crystal & space group & case & method & remark & result & experimental value \\
\hline
ilmenite cobalt(II) titanate & - & (10$\bar{1}$4) slab & r²SCAN & - & surface formation energy 1.0 J/m^2 & - \\
orthorhombic yttrium chromite & - & - & r²SCAN+U & - & largest atomic magnetic moment 2.38 Bohr magnetons; magnetisation μ$_{0M}$ 0.00 T; energy gain of the FM state over the most stable alternative spin configuration -25 meV per magnetic atom & ordered moment = 3 μB (orthorhombic perovskite, for Cr, neutron diffraction) \\
B2 ScRh & Pm-3m & - & r²SCAN & - & volumetric mass density 7.42 g/cc; decomposition energy ΔE$_{d}$ (compound minus competing phases) -132 meV per atom; cohesion energy 5.81 eV per atom; DOS(E$_{F}$) 0.27 per eV per atom & - \\
LaPtI & P2$_{1}$3 & - & r²SCAN & - & magnetic moment 0.0 μ_B/atom & - \\
Cd2SiS4 & I-4 & (103) surface & r²SCAN+rVV10 & may be polar & surface formation energy 0.8 J/m^2 & - \\
Fe6Ga2B & P-62m & - & r²SCAN & - & cell volume per atom 12 Å³ per atom & - \\
FeAlO$_{3}$ & R$\bar{3}$ & - & r²SCAN & - & magnetic moment 0.0 μ_B/atom & FeAlO3 (orthorhombic, Pna21): saturation moment per atom = 0.08 μB (powder, approximate, spontaneous magnetization per Fe) \\
Nd$_{2}$Pt$_{8}$Si & Amm2 & - & r²SCAN & - & volumetric mass density 15.36 g/cc; decomposition energy ΔE$_{d}$ (compound minus competing phases) -25 meV per atom; DOS(E$_{F}$) 0.42 per eV per atom & - \\
Zr3GaC4 & Pm-3m & - & r²SCAN & - & hyperbolic bandwidth 0.00 eV; CIELAB chroma C*$_{ab}$ 3; lightness L* 74; CIELAB red–green component 1; CIE b* -3; smallest eigenvalue of the plasma frequency tensor 4.82 eV & - \\
Hg$_{3}$BeS$_{4}$ & I$\bar{4}$2m & temperature: 300 & Boltzmann equation in PBEsol & - & average phonon thermal conductivity at 300 K from Boltzmann transport with the PBEsol functional 0.99 W m-1 K-1; phonon thermal conductivity κ$_{ph}$ in the direction where it is lowest, from the Boltzmann equation with the PBEsol functional at 300 K 0.85 W m-1 K-1; ratio of κ$_{ph}$ in the most conductive direction to that in the least conductive (300 K, Boltzmann equation, PBEsol) 1.24; mean relative phonon linewidth at 300 K (BTE, PBEsol) 5.40 %; interband tunnelling share of κ$_{lat}$ at 300 K (Boltzmann equation, PBEsol functional) 16.00 % & - \\
HfNb$_{2}$C$_{2}$ & R$\bar{3}$m & - & r²SCAN & - & formation energy per atom -0.8 eV per atom & - \\
ErYAl$_{2}$O$_{6}$ & Pmc2$_{1}$ & - & DD-RSH-CAM & 4f levels left out & offset of the lowest direct gap above the band gap calculated with DD-RSH-CAM 0.04 eV & - \\